{"formula": "Pb2Mg2S3Se", "sg": "Pmm2", "xc": "WC", "remark": "without LO-TO splitting", "highest-frequency Γ mode without LO–TO splitting [cm^-1]": 333}